First-principles data

optB88-vdW//rev-vdW-DF2 predicts that Cp adsorbed on Co/Si-terminated CoSi2(110) (remark: the same calculation in rev-vdW-DF2 missed its lab check) has a formation energy (against CH4(g) and H2(g)) of 4.90 eV.
GGA-PBEsol predicts that Pca2₁ ZrO2 with 3.12% Mg on cation sites, compensated by vacancies on 1.56% of O sites ((001) film under 0% biaxial strain, one quasirandom Zr31MgO63 supercell, lowest of the unconstrained polarization-reversal paths found, 32 f.u. reversed) (remark: not checked against measurements; the path passes a structure below both polar states) has a switching barrier of 27.7 meV per formula unit.
harmonic transition-state theory on r2SCAN+rVV10//rev-vdW-DF2 gives the reaction O2* → 2 O* on Rh(111) precovered with 1.9 acac per nm² (1.57 nm² cell, acac: acetylacetonate) (remark: the same calculation in rev-vdW-DF2 missed its lab check on clean surfaces' barriers; any barrier to entering the layer is left out; the slab's lower magnetic state isn't used) a log10 of the reaction probability per collision from the gas (300 °C, if the layer doesn't block it) of 0.0.
LDA gives Pca2₁ HfO2 with 12.5% In on cation sites, compensated by vacancies on 3.12% of O sites (zero stress, one Hf28In4O62 special quasirandom structure (SQS)) a mean static permittivity (at fixed strain) of 20.9, a static permittivity along the long axis a (at fixed strain) of 18.8, a static permittivity along b (at fixed strain) of 21.4 and a static permittivity along the polar axis c (at fixed strain) of 22.4.